Simulation summary

With BLYP, we obtain for Ru4HfZrSi4 in P4/mmm a near-Fermi-level density of states (DOS, window half-width ≈ 0.2 eV) of 0.435 states/eV per atom.